Computed values

Formula; Space group; System; Functional; Remark; Result; observed
CsAg₂RhF₆ (cesium silver rhodium fluoride); R3̄; -; sX-LDA; -; computed E_g^dir 4.389 eV; -
Mg₂CdZnTe₄ (magnesium cadmium zinc telluride); P4̄m2; -; PET-OMat-S+D3(BJ) (machine-learned potential); -; "VRH shear modulus G 13.47 GPa; polycrystalline Young's modulus (Hill) 36.28 GPa; elastic tensor component C11 62.27 GPa; elastic tensor component C12 21.55 GPa; elastic tensor component C13 34.10 GPa; elastic tensor component C33 50.98 GPa"; -
TaIn3; I4/mmm; -; HSE06; -; computed band gap E_g 0.0 eV; -
TiPtSi (titanium platinum silicide); P6₃mc; -; r²SCAN; -; heat of formation -1.0 eV/atom; -
barium indate; P4/mmm; -; r²SCAN; doubtful; m_h* (harmonic average over directions) 0.827 m_e; -
Ta₂TiMoSi₄ (tantalum titanium molybdenum silicide); Pmm2; -; HISS; -; N(E) within ~0.2 eV of E_F 0.302 states/eV per atom; -
GaAgCdSe₂S; P1; -; PET-OMat-S (machine-learned potential); -; bulk modulus B 49 GPa; -
half-Heusler TiIrAs; F-43m; -; PBEsol; -; "m_h* (harmonic average over directions) 0.419 m_e; VRH shear modulus G 66.32 GPa; polycrystalline Young's modulus (Hill) 177.9 GPa; elastic tensor component C11 251.4 GPa; elastic tensor component C12 154.1 GPa"; -
Ba-Sr-Pd-Pt compound Ba₄Sr₆PdPt; C2/m; -; r²SCAN; -; atomic volume 51 A^3/atom; -
Al₂AsSb; Pmn2₁; -; HSE06; -; computed band gap E_g 1.4 eV; -
SrBaC₂O₆; Pm; -; B3PW91; doubtful: it includes the strain energy of another functional's geometry; mixing enthalpy with respect to P21/m BaCO₃ and P21/m SrCO₃ 9.047 meV per atom; -
VNb2CN2; Amm2; -; PBEsol; -; bulk resistivity at room temperature 26 μΩ cm; -
Au₂RbKCs₂P₂; Pm; pressurized to 2 GPa; r²SCAN; without LO-TO splitting; highest-frequency Γ mode without LO–TO splitting 322 cm⁻¹; -
RbI; P63/mmc; -; r²SCAN; -; "ρ 3.471 g cm⁻³; average nearest-neighbor distance 3.708 Å; length of lattice vector a 5.109 Å; c-axis length 8.990 Å; shortest interatomic distance involving Rb 3.708 Å"; RbI (Fm-3m): density = 3.6 g/cm³
Zr₂CuB₂ (zirconium copper boride); Cmmm; -; TPSS; doubtful: it includes the strain energy of another functional's geometry; heat of formation -0.6 eV/atom; -
Cs₂RbInI₄ (cesium rubidium indium iodide); P2/m; -; PBEsol; doubtful; m_h* (harmonic average over directions) 1.256 m_e; -
AlInB₂Sb₂P₂; Pmm2; -; PBEsol; -; heat of formation 0.1 eV/atom; -
CdHgSTe; Cm; +1.2% shear strain between [010] and [001]; PET-OMAD-S (machine-learned potential); -; "E_strain 0.195 meV per atom; σ_shear 0.171 GPa"; -
Sc3GaO; P63/mmc; -; PBEsol; -; atomic volume 16 A^3/atom; -
Y-Ir-In compound Y₂Ir₂In; Immm; +3% isotropic strain within the (100) plane; PET-OMAD-S (machine-learned potential); -; lowest zone-center optical phonon frequency (negative if imaginary) 84.13 cm⁻¹; -
Cs₂SrCaBr₆ (cesium strontium calcium bromide); Fm3̄m; -; r²SCAN; without LO-TO splitting; highest-frequency Γ mode without LO–TO splitting 211 cm⁻¹; -
TaPt5; Cmmm; at 2 GPa; r²SCAN; -; "maximum first-shell Ta–neighbour separation r_max 2.801 Å; relative volume change -0.732 %"; -
SbOCl2Br; C2/m; -; r2SCAN+D3(BJ); -; CBM effective mass 1.18 m_e; -
InGa3As4; Pmm2; +1% biaxial strain in the (010) plane; r2SCAN+D4; -; atomic volume 24 A^3/atom; -
half-Heusler BiCoHf; F4̄3m; -; r²SCAN; -; "m_h* (harmonic average over directions) 0.363 m_e; VRH shear modulus G 73.07 GPa; polycrystalline Young's modulus (Hill) 186.2 GPa; elastic tensor component C11 265.6 GPa; elastic tensor component C12 73.04 GPa"; -
HgCu₂SiSe₂Te₂; Fmm2; -; PBEsol; -; θ_D from the mean sound velocity 216.2 K; -
Ti-Ag compound Ti₃Ag; Pm3̄n; -3% isotropic strain within the (001) plane; LDA; -; "N(E) within ~0.2 eV of E_F 1.261 states/eV per atom; E_strain 27.18 meV per atom; average in-plane stress (σ_xx + σ_yy)/2 (tensile > 0) -9.725 GPa"; -
CeAu2Cd; Fm-3m; -; rev-vdW-DF2; -; "N(E) within ~0.2 eV of E_F 2.042 states/eV per atom; mean carrier speed at the Fermi energy 1.945 10⁵ m/s; electron spin polarization in an energy window around E_F 49.52 %; maximum local spin moment 0.498 μB"; -
HfW₂VC₄ (hafnium tungsten vanadium carbide); P4/mmm; -; HISS; -; computed band gap E_g 0.0 eV; -
SrNiAuCd; R3m; +4.5% biaxial strain in the (11-20) plane; PBEsol; -; "N(E) within ~0.2 eV of E_F 0.478 states/eV per atom; mean carrier speed at the Fermi energy 5.206 10⁵ m/s; average in-plane stress (σ_xx + σ_yy)/2 (tensile > 0) 2.902 GPa"; -
La-Pb compound LaPb₂; I4₁/amd; -; PBEsol; -; N(E) within ~0.2 eV of E_F 0.573 states/eV per atom; -
InGaP₂ (indium gallium phosphide); P3m1; pressurized to 0.5 GPa; PET-OMat-S+D3(BJ) (machine-learned potential); -; "directionally averaged lattice thermal conductivity κ_L at 300 K 38.84 W/(m·K); lattice contribution to the thermal conductivity normal to the c axis at 300 K 40.97 W/(m·K); c-axis κ_lat at 300 K 34.57 W/(m·K); Tr(κ_L)/3 at 300 K with zero isotopic mass variance 39.97 W/(m·K)"; -